DFT results

formula, space group, system, functional, VBM depth below vacuum [eV]
LAH (001) surface, I41/a, 7.8 Å thick, HSEsol, 7.25
Zn2Ba3P4 (010) surface, C2/m, 4.3 Å thick, DFT (r2SCAN), 2.40